Within optB86b-vdW, the (001) surface of ScMnGe (P4/nmm) (13.4 Å film) is found to have a total magnetic moment per atom of 0.70 Bohr magnetons per atom.